Compound, Space group, Theory, Result
ScZr2In3, Cmmm, r2SCAN meta-GGA, number of electrons in occupied 5p states per In atom 2.3; centroid of the occupied In 5p PDOS (E_F = 0) -2.75 eV
Li2CdSiO4, Pnma, r2SCAN meta-GGA, number of electrons in occupied 4d states per Cd atom 9.9; normalized first moment of the occupied Cd 4d projected density of states about the VBM -6.17 eV; number of electrons in occupied 3p states per Si atom 0.9; normalized first moment of the occupied Si 3p projected density of states about the VBM -3.44 eV; number of electrons in occupied 2p states per O atom 5.3; normalized first moment of the occupied O 2p projected density of states about the VBM -1.97 eV